- Co in P63/mmc, (0001) cleavage through a layer of substitutional Zn on Co sites, Zn areal density 4.78 nm⁻², i.e. 1 per 4 in-plane primitive cells, uncharged cell, interlayer spacing 1.98 Å at the cut: PBEsol (remark: not checked against measurements) change in unrelaxed cleavage energy per Zn atom with respect to the pristine crystal -0.66 eV, σ_max of the rigid traction–separation curve 33.3 GPa, relative change in cohesive strength (peak traction) vs. the pure crystal -8.3 %